Simulation summary

a B3NP2(100) slab (space group Imm2, no. 44) (slab thickness = 7.5 Å) was studied in MACE-MPA-0 (machine-learned potential), where its E_surf equals 1.13 J m-2.
Within DFT (r2SCAN), a chromium arsenide(010) slab (space group Pnma, no. 62) (slab thickness = 7.2 Å) (remark: doubtful: it includes the strain energy of another functional's geometry) is found to have an E_surf of 1.15 J m-2.
a GaAl2N2As(100) slab (space group P2_1, no. 4) (slab thickness = 5.2 Å) was studied in PBE+D3(BJ) (remark: doubtful: it includes the strain energy of another functional's geometry), where its E_surf equals 1.09 J m-2.
The (110) surface of TiGeSi (space group F222) (4.3 Å film) was studied in AM05 (remark: doubtful: it includes the strain energy of another functional's geometry), where its E_surf equals 1.96 J m-2.